Calculated properties

We ran r²SCAN on HSE06 geometries on a complex of vanadium at an interstitial site and gold on a lattice site in diamond cubic Si (charge +1, spin 1/2, about C2v symmetry, nucleus: V with 9 Si at 2.43 to 2.77 Å and 1 Au at 2.75 Å, part of the defect and with the most spin) (remark: transition-metal guests' couplings missed their lab check; the ground state is unsure; may be spin-contaminated; the orbital term is left out, and may be large) and found that its ⁵¹V isotropic HFCC is -21.9 MHz and its axial anisotropy (A_∥ − A_iso)/2 of the ⁵¹V hyperfine tensor is 20.2 MHz. We ran r²SCAN with HSE06 band edges on a substitutional palladium impurity at the germanium site in zincblende Ge0.5Si0.5 [F-43m, #216] (remark: less sure for a partly filled d or f shell) and found that its (+1/0) defect level above the top of the valence band is 0.21 eV and its donor ionization energy (+1/0) is 0.89 eV. When substitutional S on the Co sublattice at the B20 CoSi(001)/bcc Ta(110) coincidence interface (one solute per 1.15 nm² of interface, lattice-matched at 6:15 surface cells with a 1° twist, mismatch strain of 2.7% and -3.2% taken up by Ta) is calculated with DFT-PBEsol (remark: the same calculation in r2SCAN missed its lab check; an idealized interface, with no sites tried inside the Ta; a lower, rearranged form isn't counted; the interface was relaxed in a higher electronic state; a lower, rearranged form on a fracture surface isn't counted; the conductor would break within itself first), the Rice-Wang change in cleavage work per impurity atom (negative when embrittling), impurity left on the Ta side of the cleaved interface is -3.07 eV. When a C atom (bonded to 2 F and 2 C; C-F 1.31 to 1.42 Å, C-C 1.57 Å) of intact adsorbed octafluorocyclobutane on bare β-Si3N4(0001) (coverage 0.67 per nm²) is calculated with r²SCAN+rVV10 (remark: the surface is metastable, as it has a lower form; at best metastable, as a reacted form is lower), the vertical offset Δz from the highest non-H atom of the pre-adsorption surface is 2.2 Å.